At the r2SCAN+rVV10 level, C₁₆H₂₈N₁₀O₁₀Zn (space group P1̄, no. 2) shows a mh* (∥ a) of 2.0 m₀. At the HSE level, V₂LiO₅ (space group Pmn2₁, no. 31) shows a maximum absolute local magnetic moment on V (atomic-sphere integration) of 0.68 μ_B. At the r²SCAN level, Zr₂Sc₃YN₆ (space group C2/m, no. 12) shows a real dielectric function ε1(633 nm) of -0.38 and an imaginary relative permittivity (2nk) at 633 nm of 0.68. According to r²SCAN, AgLa₂C₂ (space group C2/c, no. 15) has an EFG Vzz (La) of 7.30 ×10²¹ V/m², a (Vxx − Vyy)/Vzz at the La site of 0.64, an abs(CQ) for La of 36.4 MHz, a highest NQR transition frequency for La of 7.46 MHz, an EFG Vzz (Ag) of 5.95 ×10²¹ V/m² and a (Vxx − Vyy)/Vzz at the Ag site of 0.50. According to r²SCAN, IrMg₂Si (space group P6₃/mmc, no. 194) has an absorptive part of the interband relative permittivity at 3 eV of 8.9 and an absorptive part of the interband relative permittivity at 5 eV of 9.3. At the r2SCAN+rVV10 level, ZnYCsBr₆ (space group P312, no. 149) shows an electron DOS mass mde of 0.81 m₀, an effective density of states for electrons at T = 300 K of 1.8e+19 cm⁻³, a ΔE to next CB of 1.08 eV, a valence-band hole effective mass of 4.5 m₀, a density of states effective mass of holes of 9.7 m₀ and an effective density of states in the valence band at 300 K of 7.5e+20 cm⁻³. At the r²SCAN level, Ga₁₁O₁₅N (space group P1, no. 1) shows an average atomic basin volume of gallium from Bader analysis of 7.6 Å³, an average atomic basin volume of oxygen from Bader analysis of 12.2 Å³ and an average atomic basin volume of nitrogen from Bader analysis of 12.2 Å³. According to r2SCAN+rVV10, La2Al2I (space group P63/mmc) has an absorptive part of the interband relative permittivity at 3 eV of 8.2 and an absorptive part of the interband relative permittivity at 5 eV of 7.6.